First-principles data

Task: estimate the r²SCAN result for a neutral Sb vacancy defect (site 6 of 7) in InAl₆Sb₇ (space group #160) (relative to the pure elements, supercell of 42 atoms).
Answer: defect formation enthalpy ΔHf 3.89 eV

Task: estimate the GGA-PBEsol result for I substituting for S in chalcopyrite CuGaS2 (space group I-42d) (1 in 16).
Answer: energy of substitution 2.21 eV

Q: What does DFT-LDA give for the (100) surface of NiCu2Al (space group I-4m2) (9.1 Å film)?
A: The surface formation energy is 2.40 J m⁻².

Task: estimate the HSE result for Ti₂Nb₂CN₃(010) (space group #12) (7.6 Å thick film).
Answer: electron work function 3.18 eV

Q: What does r²SCAN give for a neutral Se vacancy defect (site 3 of 3) in Cd₅HgSSe₅ (space group #146) (calculated in a cell of 24 atoms)?
A: The mean radial shift ⟨Δr⟩ of the defect's first neighbours (negative if inward) is -0.278 Å and the largest displacement of a host atom is 1.357 Å.

Task: estimate the rev-vdW-DF2 result for Au₅Ag₆Cu(001) (space group #71) (6.0 Å thick film) (remark: doubtful).
Answer: density of states N(E) averaged over approximately EF ± 0.2 eV 0.352 states/eV per atom

Task: estimate the SevenNet-0 (machine-learned potential) result for C substituting for N in Hf₂ZrAgN (space group #10) (substituted fraction x = 1/6).
Answer: energy of substitution 1.84 eV

Task: estimate the HSE result for TiPdIn(101̄0) (space group #189) (17.6 Å thick film).
Answer: calculated band gap 0.00 eV